Q: What does DFT (LDA) give for HfVS₄ (#164) (-3.6% (0001) biaxial strain) (remark: doubtful)?
A: The density of states within about 0.2 eV of the Fermi energy is 0.506 states/eV per atom and the largest on-site spin moment is 0.308 Bohr magnetons.

Q: What does DFT (LDA) give for Si₂GeC (#115) (uniaxial strain ∥ [110]: +1.6%, transverse dimensions constant)?
A: The density of states within about 0.2 eV of the Fermi energy is 0.203 states/eV per atom, the average Fermi velocity is 4.934 10⁵ m/s, the strain energy per atom is 2.219 meV atom⁻¹ and the axial stress under uniaxial loading (tensile positive) is 3.072 GPa.

Task: estimate the DFT (PBE) result for WMoGeSi₃ (#8) (+1% (001) biaxial strain).
Answer: density of states within about 0.2 eV of the Fermi energy 0.129 states/eV per atom, strain energy per atom 4.078 meV atom⁻¹ and average in-plane normal stress (+ tensile, − compressive) 4.446 GPa

Q: What does DFT (PBE) give for TiReS₄ (#187) (pressure: 1 GPa)?
A: The density of states within about 0.2 eV of the Fermi energy is 0.723 states/eV per atom.

Q: What does rVV10 give for YHfRu₂ (#123)?
A: The density of states within about 0.2 eV of the Fermi energy is 0.407 states/eV per atom and the average Fermi velocity is 6.909 10⁵ m/s.

Q: What does r2SCAN+rVV10 give for distrontium iridium tetroxide (Sr₂IrO₄) (#139) (pressure: 6 GPa)?
A: The density of states within about 0.2 eV of the Fermi energy is 0.502 states/eV per atom.

Q: What does DFT (LDA) give for Ag₆InSn (#123) (remark: doubtful)?
A: The density of states within about 0.2 eV of the Fermi energy is 0.317 states/eV per atom.

Task: estimate the DFT (PBE) result for Ti₃NbN₄ (#221).
Answer: density of states within about 0.2 eV of the Fermi energy 0.445 states/eV per atom, Voigt–Reuss–Hill shear modulus 189.4 GPa, VRH-averaged elastic modulus E 465.4 GPa, C11 645.6 GPa, C12 105.4 GPa and C44 148.9 GPa